Calculated properties

crystal  symmetry  system  theory  remark  result
P$_5$Sb  P2$_1$/m, monoclinic  -  r²SCAN+SOC  -  electronic density of states near the Fermi level (within about 0.4 eV) 0.115 states/eV per atom
Bi$_4$La$_2$Rh  P$\bar{4}$m2, tetragonal  neutral lanthanum interstitial, supercell of 28 atoms  HSE06 hybrid DFT  -  electronic density of states near the Fermi level (within about 0.4 eV) 0.441 states/eV per atom
B2 RuTi  Pm$\bar{3}$m, cubic  -  rev-vdW-DF2+U  -  electronic density of states near the Fermi level (within about 0.4 eV) 0.309 states/eV per atom
CoNiPdSi$_6$  P3m1, trigonal  neutral palladium-on-nickel antisite defect, supercell of 36 atoms  HSE06 hybrid DFT  -  electronic density of states near the Fermi level (within about 0.4 eV) 0.143 states/eV per atom
Mo2Ga2C  P63/mmc  -  r2SCAN meta-GGA  -  electronic density of states near the Fermi level (within about 0.4 eV) 0.394 states/eV per atom
NbPd$_9$Ti$_2$  P4/mmm, tetragonal  -  r2SCAN meta-GGA  -  electronic density of states near the Fermi level (within about 0.4 eV) 1.131 states/eV per atom
Au5Sn  R32  Mn substituting for Au (next to 9 Au and 3 Sn), 1 in 20  TASK  doubtful  electronic density of states near the Fermi level (within about 0.4 eV) 0.237 states/eV per atom; net spin magnetisation per cell 4.92 μB
Pt2Ni6Ge3Si5  Pm  neutral B interstitial, 32-atom cell  HSE06 hybrid DFT  -  electronic density of states near the Fermi level (within about 0.4 eV) 0.232 states/eV per atom
Al$_2$Cu$_3$Ni$_3$  P3m1, trigonal  palladium dopant on a nickel site (next to 12 Ni), with 8.33% palladium  GGA-PBEsol  -  electronic density of states near the Fermi level (within about 0.4 eV) 0.800 states/eV per atom; spin polarization near the Fermi level -29.50 %; maximum site-projected spin moment 0.533 μB
BaPtGaSnGe  Aem2  -  r2SCAN meta-GGA  -  electronic density of states near the Fermi level (within about 0.4 eV) 0.340 states/eV per atom; isotropic shear modulus μ (Hill approximation) 38.24 GPa; E$_{Hill}$ 97.60 GPa; Hill-averaged Poisson ratio 0.276; longitudinal wave speed c$_L$ in a polycrystal 3.839 km/s; speed of sound (shear waves, polycrystal) 2.135 km/s
ordered TaVGe$_{0.5}$Si$_{0.5}$  P4mm, tetragonal  antimony dopant on a germanium site, site fraction 1/4  HISS  -  electronic density of states near the Fermi level (within about 0.4 eV) 0.403 states/eV per atom
Al$_5$Au$_5$Sr$_2$  Pmmm, orthorhombic  copper dopant on a gold site (next to 6 Al), site fraction 1/10  r²SCAN+SOC  -  electronic density of states near the Fermi level (within about 0.4 eV) 0.354 states/eV per atom
ordered In$_{0.25}$Ga$_{0.75}$P  Pm$\bar{3}$m, cubic  -  WC+SOC  -  electronic density of states near the Fermi level (within about 0.4 eV) 0.463 states/eV per atom
As$_2$La$_6$P$_3$S  C2/m, monoclinic  neutral arsenic-on-phosphorus antisite defect (site 2 of 2), supercell of 36 atoms  r²SCAN+D4  -  electronic density of states near the Fermi level (within about 0.4 eV) 0.217 states/eV per atom
D019 WIr3  P63/mmc  Cd substituting for W, 1 in 6  N12  -  electronic density of states near the Fermi level (within about 0.4 eV) 0.509 states/eV per atom
Ba$_2$Ga$_4$PdZn$_3$  P$\bar{4}$m2, tetragonal  neutral zinc vacancy (4-fold site), supercell of 30 atoms  HSE06 hybrid DFT  -  electronic density of states near the Fermi level (within about 0.4 eV) 0.418 states/eV per atom
GaHfRh$_2$  P4/mmm, tetragonal  -  vdW-DF3-opt1  -  electronic density of states near the Fermi level (within about 0.4 eV) 0.492 states/eV per atom
Hf$_2$MgZr  P4mm, tetragonal  calcium dopant on a magnesium site, site fraction 1/9  r2SCAN meta-GGA  -  electronic density of states near the Fermi level (within about 0.4 eV) 0.885 states/eV per atom
Co$_7$Rh$_4$Ru$_3$  P3m1, trigonal  manganese dopant on a cobalt site (site 1 of 7), with 4.76% manganese  GGA-PBEsol  -  electronic density of states near the Fermi level (within about 0.4 eV) 1.226 states/eV per atom; spin polarization near the Fermi level -6.47 %; net spin magnetisation per cell 33.08 μB; maximum site-projected spin moment 2.489 μB
Al$_2$NSc$_6$  Fm$\bar{3}$m, cubic  -  r²SCAN+SOC  -  electronic density of states near the Fermi level (within about 0.4 eV) 0.856 states/eV per atom
Rh$_2$Sr$_3$Zn  R$\bar{3}$c, rhombohedral  barium dopant on a strontium site, site fraction 1/12  GGA-PBEsol  -  electronic density of states near the Fermi level (within about 0.4 eV) 0.449 states/eV per atom
CsCl-type LaIn  Pm-3m  -  rev-vdW-DF2  -  electronic density of states near the Fermi level (within about 0.4 eV) 0.785 states/eV per atom
L21 Co$_2$MnSi  -  niobium dopant on a silicon site, site fraction 1/8  r²SCAN-L  -  electronic density of states near the Fermi level (within about 0.4 eV) 0.313 states/eV per atom; spin polarization near the Fermi level 94.04 %; net spin magnetisation per cell 41 μB; maximum site-projected spin moment 3.190 μB
ordered Zr$_{0.625}$Ti$_{0.375}$N  P2/m, monoclinic  neutral zirconium-on-titanium antisite defect (site 2 of 3), supercell of 32 atoms  DFT-LDA  -  electronic density of states near the Fermi level (within about 0.4 eV) 0.366 states/eV per atom